DFT results

We ran r2SCAN+rVV10 on LuRh(BO₃)₂ [R3̄] and found that its density is 6.53 g/cm³, its energy above competing phases is 32 meV/atom and its cohesive energy is 6.58 eV/atom. We ran PBE on the Cs-K-Pd-Au compound Cs₂KPdAu [P6₃/mmc] and found that its density is 4.72 g/cm³, its energy above competing phases is 67 meV/atom and its cohesive energy is 1.87 eV/atom.